Computed values

HISS predicts that the (10-11) surface of In6Al7 (R-3m) (14.3 Å film) has a density of states within about 0.2 eV of the Fermi level of 0.397 states/eV per atom.

HSE06 hybrid DFT predicts that the (11-20) surface of BaAuGe (P-6m2) (8.9 Å film) has a density of states within about 0.2 eV of the Fermi level of 0.823 states/eV per atom.

DFT (PBEsol) predicts that the (11-20) surface of NaTmS2 (R-3m) (3.9 Å film) has a density of states within about 0.2 eV of the Fermi level of 1.718 states/eV per atom, a spin polarisation near the Fermi level of -99.67 % and a largest spin moment on one atom of 1.679 μB.

mBEEF gives the (100) surface of Ti2Te (I4/mmm) (8.7 Å film) a density of states within about 0.2 eV of the Fermi level of 0.923 states/eV per atom.

r2SCAN+SOC gives the (010) surface of BaCaZn (C2/m) (4.4 Å film) a density of states within about 0.2 eV of the Fermi level of 1.365 states/eV per atom.

HLE17 predicts that the (110) surface of CuSnSb2 (I-42d) (6.5 Å film) (remark: doubtful) has a density of states within about 0.2 eV of the Fermi level of 0.645 states/eV per atom.

HSE06 hybrid DFT predicts that the (001) surface of YbPtGe (Pnma) (7.4 Å film) has a density of states within about 0.2 eV of the Fermi level of 0.627 states/eV per atom.

DFT (PBEsol) gives the (100) surface of LaRh2B2N (I4/mmm) (9.7 Å film) a density of states within about 0.2 eV of the Fermi level of 0.303 states/eV per atom.

WC predicts that the (110) surface of GaSn2Bi (I-42d) (9.1 Å film) has a density of states within about 0.2 eV of the Fermi level of 0.214 states/eV per atom.

r2SCAN meta-GGA predicts that a (11-20)-oriented film of Ta3TiC4 (about 8 Å thick ({110} on the underlying cubic axes), with Nb for the outermost Ta) has a density of states within about 0.2 eV of the Fermi level of 0.328 states/eV per atom.

WC predicts that the (10-10) surface of Ca3Au2AgIn3 (P-62m) (6.8 Å film) (remark: doubtful) has a density of states within about 0.2 eV of the Fermi level of 0.513 states/eV per atom.

r2SCAN meta-GGA gives the (101) surface of SrCo2Sb2 (I4/mmm) (4.0 Å film) a density of states within about 0.2 eV of the Fermi level of 0.762 states/eV per atom, a spin polarisation near the Fermi level of -63.81 % and a largest spin moment on one atom of 1.838 μB.

DFT (PBEsol) predicts that the (10-10) surface of Sr2RhGa6 (P-3m1) (20.8 Å film) has a density of states within about 0.2 eV of the Fermi level of 0.421 states/eV per atom.

PBEsol+SOC predicts that Mn2Fe3Al4 (P-3m1) has a density of states within about 0.2 eV of the Fermi level of 0.883 states/eV per atom, a largest spin moment on one atom of 1.694 μB and a largest orbital moment on one atom, in size of 0.037 μB.

mBEEF predicts that the (001) surface of TiCoAl (Cmcm) (10.0 Å film) has a density of states within about 0.2 eV of the Fermi level of 0.809 states/eV per atom.

DFT (PBEsol) gives Mn3Ni (P63/mmc) a density of states within about 0.2 eV of the Fermi level of 0.647 states/eV per atom.

optB88-vdW gives the (001) surface of Zr3Au2Zn4 (C2/m) (7.0 Å film) a density of states within about 0.2 eV of the Fermi level of 0.670 states/eV per atom.

HISS predicts that the (001) surface of YIr4Ge6 (I-42m) (8.9 Å film) has a density of states within about 0.2 eV of the Fermi level of 0.223 states/eV per atom.

DFT-LDA gives the (101) surface of V3Mo2Rh (P4/mmm) (8.6 Å film) a density of states within about 0.2 eV of the Fermi level of 1.031 states/eV per atom.

r2SCAN meta-GGA predicts that the (110) surface of Mn2FeAs (F-43m) (8.0 Å film) has a density of states within about 0.2 eV of the Fermi level of 0.850 states/eV per atom, a spin polarisation near the Fermi level of -21.30 % and a largest spin moment on one atom of 3.518 μB.

SOGGA predicts that a (10-10)-oriented film of Ti3In3Al2 (about 13 Å thick (on the ordered crystal's own axes), with Rh for the outermost Al) (remark: doubtful: the average over energy may be far from the value at the Fermi level itself, and can even change the other way) has a density of states within about 0.2 eV of the Fermi level of 0.802 states/eV per atom.

DFT-LDA gives the (10-10) surface of Mg2Si (dimagnesium silicide) (P-62m) (12.2 Å film) a density of states within about 0.2 eV of the Fermi level of 0.248 states/eV per atom.

r2SCAN meta-GGA gives the (100) surface of Nb5Pd2 (I4/mmm) (6.6 Å film) a density of states within about 0.2 eV of the Fermi level of 1.177 states/eV per atom.

vdW-DF3-opt1 gives the (100) surface of Ni4Au2Sn7 (C2/m) (19.7 Å film) a density of states within about 0.2 eV of the Fermi level of 0.460 states/eV per atom.

MGGAC gives the (0001) surface of Nb2W5 (R-3m) (19.3 Å film) a density of states within about 0.2 eV of the Fermi level of 0.595 states/eV per atom.

r2SCAN meta-GGA gives Co2PtNi2 (I4/mmm) a density of states within about 0.2 eV of the Fermi level of 0.995 states/eV per atom, a spin polarisation near the Fermi level of -67.40 % and a largest spin moment on one atom of 1.989 μB.

r2SCAN meta-GGA predicts that the (001) surface of Co2PtNi8 (C2/m) (10.7 Å film) has a density of states within about 0.2 eV of the Fermi level of 1.014 states/eV per atom, a spin polarisation near the Fermi level of -69.04 % and a largest spin moment on one atom of 2.132 μB.

DFT-LDA gives PdSn (P63/mmc) a density of states within about 0.2 eV of the Fermi level of 0.479 states/eV per atom and a mean Fermi velocity of 8.013 10⁵ m/s.

DFT (PBEsol) gives the (110) surface of CoPt4 (I4/m) (4.3 Å film) a density of states within about 0.2 eV of the Fermi level of 1.744 states/eV per atom, a spin polarisation near the Fermi level of -24.58 % and a largest spin moment on one atom of 2.071 μB.

r2SCAN+SOC gives the (11-20) surface of V3WAl2C2 (P3m1) (5.8 Å film) a density of states within about 0.2 eV of the Fermi level of 0.661 states/eV per atom.

r2SCAN meta-GGA gives Nb3Rh (Fm-3m) a density of states within about 0.2 eV of the Fermi level of 0.602 states/eV per atom and a mean Fermi velocity of 3.907 10⁵ m/s.

DFT (PBEsol) gives a (110)-oriented film of Zr2MoCu (about 7 Å thick, with Zn for the outermost Cu) a density of states within about 0.2 eV of the Fermi level of 0.987 states/eV per atom.